Simulation summary

1. gaseous Mo(NH2)3⁻, triplet, anion of: triamidomolybdenum: ωB97X-D3(BJ) zero point energy (ZPE) 1.970 eV
2. gaseous HfCl4(NHMe2), name: tetrachloro(dimethylamine)hafnium: ωB97X-D3(BJ) zero point energy (ZPE) 2.764 eV
3. gaseous InMe2(SH)⁺, doublet, cation of: dimethyl(sulfanyl)indium: ωB97X-D3(BJ) zero point energy (ZPE) 2.183 eV
4. gaseous Ti(OtBu)2, name: bis(tert-butoxo)titanium: ωB97X-D3(BJ) zero point energy (ZPE) 6.865 eV
5. gaseous PbF2⁺, doublet, cation of: lead difluoride: ωB97X-D3(BJ) zero point energy (ZPE) 0.068 eV
6. gaseous ZnH(iPr), name: hydrido(isopropyl)zinc: ωB97X-D3(BJ) zero point energy (ZPE) 2.706 eV
7. gaseous B(NMe2), name: (dimethylamido)boron: ωB97X-D3(BJ) zero point energy (ZPE) 2.297 eV
8. gaseous SnF3Cl⁺, doublet, cation of: chlorotrifluorotin: ωB97X-D3(BJ) zero point energy (ZPE) 0.188 eV, ω_min (harmonic) 51 1/cm, highest harmonic frequency 746 1/cm